First-principles data

When a W atom (in F5W; bonded to 5 F, and to As of the surface) of the adsorbed product of the step WF6 → WF5* + F* on clean (110)-oriented GaAs surface (adsorption density 0.74 nm⁻²) is calculated with HSE06 ΔSCF on r2SCAN+rVV10 geometries (remark: not checked against measurements; the product may have lower forms; less sure, as electrons probably drifted into a level that the hole pulls down; less sure for a transition metal in a compound), the W 4f7/2 XPS peak shift in binding energy, referenced to W with 6 bonded F neighbours in WF<sub>6</sub> vapour is -5.73 eV.
We ran PBEsol ΔSCF on r2SCAN+rVV10 geometries on a W atom (in F3W; bonded to 3 F, and to 2 W of the surface) of the adsorbed product of the step WF4* → WF3* + F* (earlier: WF6 dissociates at its bond to F, then the fragment gives F to the face) on clean W(110) (adsorption density 0.88 nm⁻²) (remark: not checked against measurements; the product may have lower forms; less sure for a transition metal in a compound) and found that its XPS chemical shift of W 4f7/2 vs. W bonded to 6 F in WF<sub>6</sub>(g) (adsorbate-free surface work function added) is -8.35 eV.
When a W atom (in F4W; bonded to 4 F, and to 2 N of the surface) of reacted WF6 (split into F4W (on N) and 2 × F (on Si)) on bare (10-10)-oriented β-Si<sub>3</sub>N<sub>4</sub> surface (adsorption density 0.76 nm⁻²) is calculated with r2SCAN ΔSCF on r2SCAN+rVV10 geometries (remark: not checked against measurements; other products may be lower; less sure, as electrons probably drifted into a level that the hole pulls down; less sure for a transition metal in a compound), the W 4f7/2 XPS peak shift in binding energy, referenced to W with 6 bonded F neighbours in WF<sub>6</sub> vapour is -4.09 eV and the screening contribution to the W 4f7/2 binding energy shift with respect to W bound to 6 F atoms in gaseous WF<sub>6</sub> is -2.89 eV.
When a W atom (in C10H24N3W; bonded to 3 N, and to 2 O of the surface) of the adsorbed product of the step O-H* + W(NtBu)2(NMe2)2 → O-W(NtBu)2(NMe2)* + HNMe2 on hydroxylated monoclinic HfO2(-111), with 2.3 terminal OH and 2.3 bridging OH per nm² (coverage 0.76 per nm²) is calculated with r2SCAN ΔSCF on r2SCAN+rVV10 geometries (remark: not checked against measurements; the product may have lower forms; less sure for a transition metal in a compound), the core-level W 4f7/2 binding-energy shift (relative to W bonded to 4 N in gaseous W(NtBu)2(NMe2)2) is 0.58 eV, the initial-state part of the W 4f7/2 shift (relative to W bonded to 4 N in gaseous W(NtBu)2(NMe2)2) is 1.59 eV and the final-state (screening) part of the W 4f7/2 shift (relative to W bonded to 4 N in gaseous W(NtBu)2(NMe2)2) is -1.01 eV.
We ran PBEsol ΔSCF on r2SCAN+rVV10 geometries on a W atom (in C10H24N3W; bonded to 3 N, and to Mo of the surface) of reacted W(NtBu)2(NMe2)2 (split into C10H24N3W (on Mo) and C2H6N (on Mo)) on clean Mo(110) (adsorption density 0.65 nm⁻²) (remark: not checked against measurements; other products may be lower; less sure for a transition metal in a compound) and found that its core-level W 4f7/2 binding-energy shift (relative to W bonded to 4 N in gaseous W(NtBu)2(NMe2)2, after adding the adsorbate-free surface's work function) is -1.29 eV.